Calculated properties

MgPtNiIn in F-43m (+2% uniaxial strain along [111]) was studied in DFT-HSE06, where its theoretical electronic band gap equals 0.00 eV. Within DFT-HSE06, monoclinic SrCa3SiGe in Cm is found to have a theoretical electronic band gap of 0.82 eV. monoclinic Bi3SbSe2Te4 in Pm (-1% (010) biaxial strain) was studied in GW (G₀W₀@r2SCAN), where its theoretical electronic band gap equals 0.47 eV. orthorhombic Na3ClI2 in Imm2 was studied in DFT-HSE06, where its theoretical electronic band gap equals 4.61 eV. Within HSE06+D3(BJ), trigonal TiSnPtSe6 in P3m1 (+2% axial strain along [1-100] at fixed cross-section) (remark: doubtful) is found to have a theoretical electronic band gap of 0.35 eV. antiperovskite Sr3SnO in Pm-3m (under +3% shear between [110] and [001]) was studied in N12, where its theoretical electronic band gap equals 0.00 eV. Within DD-RSH-CAM, orthorhombic PSeF3 in Pmn2_1 (pressurized to 8 GPa) is found to have a theoretical electronic band gap of 6.53 eV. monoclinic KRuO3 in P2_1/c (+0.5% (001) biaxial strain) was studied in DFT-HSE06, where its theoretical electronic band gap equals 2.34 eV. Within DFT-HSE06, tetragonal Mg2HgS2Te in I-4m2 (in the Cd2HgS2Te lattice) is found to have a theoretical electronic band gap of 1.71 eV. monoclinic HfNi3Si4 in Pm (-3% (010) biaxial strain) was studied in r2SCAN-L, where its theoretical electronic band gap equals 0.00 eV. rhombohedral Mg2ZrTiO6 in R3 (-1.2% (11-20) biaxial strain) was studied in DFT-HSE06, where its theoretical electronic band gap equals 5.19 eV. AuPF6 in F-43m was studied in DSH, where its theoretical electronic band gap equals 6.56 eV.